DFT results

Q: What does r²SCAN give for hexagonal MoV3N4 (space group P6_3/mmc)?
A: The volume is 9.0 Å³/atom.

Q: What does r²SCAN give for trigonal Ca2MgC3O9 (space group P31c)?
A: The bulk modulus is 92 GPa.